At the TASK level, an In vacancy near the interface of Al2O3 on In-terminated InP(001) (1.2 Å into the InP from interface 1, the upper cation-terminated (001) face of InP against Al2O3, at a site bonded to 2 O + 2 P) (remark: one site in one model; a metastable level in HSE06; the defect moves or rebonds away from this site; a charge may be bound only by the small cell; the same calculation in HSE06 missed its lab check) shows a Fermi level position above the InP VBM where the stable charge state changes between +3 and +2 of 0.35 eV.